Computed values

α-In$_2$Se$_3$-type monolayer Al$_2$S$_2$Se (S-Al-Se-Al-S, bottom to top), optimized from a polar initial structure, lower metal tetrahedrally and upper metal octahedrally coordinated by DFT (LDA) (remark: not checked against measurements; another form is lower than the polar one) → lattice constant 3.577 Å, thickness between its outer atomic planes 5.99 Å, height of the middle anion above the metals' mean 0.345 Å, out-of-plane 2D polarization (positive upward) -17.75 pC/m, electrostatic potential step (vacuum above minus below) -2.005 V
rutile modification of TiO$_2$, P1 phase, epitaxially strained in the (101) plane to match SnO$_2$, axes of the ideal rutile parent cell by r2SCAN+rVV10 (remark: this method missed its lab check; functionals disagree on how polar it is; the cell is polar, so this may be a frozen ferroelectric's response; r2SCAN+rVV10 missed a lab check of how strain shifts anatase's soft mode; undoped rutile TiO2 comes out much too soft) → soft-mode frequency along a 102 cm-1, soft-mode frequency along b 93 cm-1, soft-mode frequency along c 102 cm-1, soft-mode share of the ionic permittivity along a 0.67, soft-mode share of the ionic permittivity along b 0.17, soft-mode share of the ionic permittivity along c 0.40
interfacial W in the Ir(111)/N-TiN(111) coincidence interface (N-terminated TiN), solute coverage 1 atom per 1.02 nm², 16:13 coincidence cell, 13.9° rotation, TiN strained 0.8% and 0.8% by DFT (r2SCAN) (remark: not checked against measurements; an idealized interface, with no sites tried inside the TiN) → free-surface segregation energy from a substitutional site in bulk Ir (negative if bound) (solute on the TiN fracture surface) 1.10 eV
In-Ga-Zn oxide (amorphous, 1:2:1 metal atomic ratio), O atom (bonded to 1 In, 2 Ga and 1 Zn at 1.90 to 2.23 Å), defect-free, melt-quenched sample 5 by r2SCAN with semicore states (remark: such values missed their lab check; a learned potential made the glass) → quadrupole coupling C_Q of ¹⁷O 2.37 MHz
ZrSiO4 (I41/amd), Al on Si's site next to Al on Si's site, charge -1, spin 1/2, about Cs symmetry, nucleus: Si with 4 O at 1.62 to 1.63 Å, 3.55 Å from the atom with the most spin, mean of 2 alike by hybrid DFT (HSE06) (remark: this charge is never the stable one) → net spin on the atom (in its Voronoi cell) 0.000 electrons
Al$_7$BN$_8$ (Cm), Cr$_\text{i}$ defect, atomically ordered alloy by r2SCAN with HSE06 band edges (remark: a lower state may be missing; less sure for a partly filled d or f shell; an unsure finite-size correction; the host's gap may be too narrow) → transition level above valence band (+3/+1) 2.18 eV, transition level below conduction band (+3/+1) 2.90 eV
an extra Li atom in amorphous Ti47N33O20, relaxed from the largest voids, mean over sites by DFT (r2SCAN) (remark: this method missed its lab check; a learned potential made the glass; single hops understate the barrier to diffusion) → barrier of the easiest single hop 0.71 eV, solution energy at the easiest hop's saddle (against bulk Li) 0.03 eV
Ir-Al compound IrAl (Pm$\bar{3}$m), vacancy-assisted Ti migration, Ir-site substitutional–vacancy pair, vacancy also on the Ir site by RPBE on r2SCAN geometries (remark: the same calculation in r2SCAN missed its lab check; an upper bound) → activation energy of diffusion at a fixed vacancy concentration 4.36 eV